We ran rMS-RPBEl on a substitutional germanium impurity at the indium site (Ge_In) (next to 5 Te) in In4SSe2Te3 (space group Cm) (on 1 of 12 sublattice sites) (remark: doubtful: the cells may differ in a second way, such as a distortion that only some of them made, so their differences needn't come from the stated change) and found that its density of states within about 0.4 eV of the Fermi energy is 0.276 states/eV per atom.